Calculated properties

At the HSE06 + Boltzmann transport with a constant mean free path level, Nb3Se4 (P63/m) (r2SCAN-relaxed structure) (remark: not checked against measurements) shows a transverse orbital magnetoresistance Δρ/ρ (averaged over three axes, with field times mean free path at 100 T nm) of 1.3 %, a transverse orbital magnetoresistance Δρ/ρ (averaged over three axes, with field times mean free path at 1000 T nm) of 60 %, a longitudinal orbital magnetoresistance Δρ/ρ (averaged over three axes, with field times mean free path at 100 T nm) of 0.70 % and a longitudinal orbital magnetoresistance Δρ/ρ (averaged over three axes, with field times mean free path at 1000 T nm) of 25 %.
According to PBEsol + Boltzmann transport with a constant mean free path, enargite-type Cu3SbS4 (crystal structure from r²SCAN, lattice constants ordered c < b < a) (remark: not checked against measurements; its Fermi surface is small, so slight doping could change this greatly; it has a gap, or nearly one, in some functional, so may be no metal) has a transverse orbital magnetoresistance Δρ/ρ (averaged over three axes, with field times mean free path at 100 T nm) of 2.9 %, a transverse orbital magnetoresistance Δρ/ρ (averaged over three axes, with field times mean free path at 1000 T nm) of 120 %, a longitudinal orbital magnetoresistance Δρ/ρ (averaged over three axes, with field times mean free path at 100 T nm) of 0.39 % and a longitudinal orbital magnetoresistance Δρ/ρ (averaged over three axes, with field times mean free path at 1000 T nm) of 2.2 %.